crystal & symmetry & functional & density of states within about 0.4 eV of the Fermi level [states/eV per atom] \\
\hline
ordered ScTe$_{0.25}$Se$_{0.75}$ & No. 47 & r2SCAN+rVV10 & 0.628 \\